First-principles data

Task: estimate the r2SCAN with semicore states result for an In atom (bonded to 6 O at 2.12 to 2.29 Å) in amorphous InGaZnO4 of low density (5.24 g/cm³) (defect-free, quenched sample 7) (remark: such values missed their lab check, which had only other elements; a learned potential made the glass).
Answer: ¹¹⁵In quadrupolar coupling constant C_Q 187 MHz